Calculated properties

Ir diffusing along the (11-21)[1-100] STGB of hcp Ru by RPBE (remark: the same calculation in r2SCAN missed its lab check) => relative energy of substitutional Ir, referenced to the most stable Ir state there 0.00 eV, E(Ir_Ru + V_Ru pair) − E(most stable Ir state there) 1.77 eV